DFT results

Zn impurity at the fcc Cu Σ9[1-10](111)/(-1-15) asymmetric tilt grain boundary, one solute per 1.00 nm² of boundary area; r2SCAN meta-GGA (remark: only its sign was checked against measurements); ΔW_sep per solute atom (Rice-Wang), as-cleaved solute site, negative for embrittlement: -0.12 eV; change in the Griffith work of interfacial separation due to the solute (solute left at the site where cleavage finds it): -0.02 J m⁻²
Nb atom at the [1-100]-axis symmetric tilt grain boundary on the (11-23) plane of hcp Ru, one solute per 0.83 nm² of boundary area; RPBE (remark: only its sign in r2SCAN was checked against measurements); Rice-Wang ΔW_sep per solute, most favorable free-surface site on either side of the fracture (< 0 embrittling): 0.29 eV